Q: What does r2SCAN+rVV10 give for YAl2InN4 in P2/m?
A: The average volume per atom is 10.8 A^3/atom.

Task: estimate the LDA result for hexagonal As1 P2 Ta3 in P-6m2.
Answer: N(E) within ~0.4 eV of E_F 0.208 states/eV per atom

Task: estimate the PBEsol result for monoclinic Cd1 O3 Sn1 Zn1 in P2_1/m.
Answer: Debye temperature from elastic constants 279.3 K

Task: estimate the HSE06 result for tetragonal Rh2 Sc1 Si1(100) surface in I4/mmm (4.1 Å slab).
Answer: N(E) within ~0.2 eV of E_F 0.388 states/eV per atom

Q: What does r2SCAN give for the (11-20) surface of TaMoN2 in P-3m1 (4.3 Å film)?
A: The N(E) within ~0.2 eV of E_F is 0.638 states/eV per atom.

Task: estimate the HSE06 result for monoclinic I1 S2 Sb1 Sr1(010) surface in P2_1/m (10.5 Å slab).
Answer: calculated lowest direct band-gap energy E_dir 2.766 eV

Q: What does r2SCAN+SOC give for orthorhombic Pt1 V11 in Immm (remark: doubtful: it includes the strain energy of another functional's geometry)?
A: The enthalpy of formation is -0.20 eV/atom.

Q: What does r2SCAN give for SnGe4C in Cm?
A: The closest atom–atom distance is 1.991 Å.

Q: What does PBEsol+DMFT give for the (100) surface of NbNi8 in I4/mmm (7.5 Å film)?
A: The maximum PM-phase persistent d-shell moment is 0.653 μB, the maximum equal-time d-shell moment is 1.753 μB and the quasiparticle mass enhancement 1/Z is 2.130.

Q: What does r2SCAN+D3(BJ) give for monoclinic Hf5 S1 Se9 in Cm?
A: The enthalpy of formation is -1.60 eV/atom.

Task: estimate the r2SCAN+rVV10 result for tetragonal Ag1 Pt9 Y2 in P4/mmm.
Answer: N(E) within ~0.4 eV of E_F 0.766 states/eV per atom

Q: What does rev-vdW-DF2 give for a two-dimensional structure of orthorhombic Ge1 Pd1 S3 in Cmc2_1 (layer count 1)?
A: The electron affinity χ is 4.96 eV.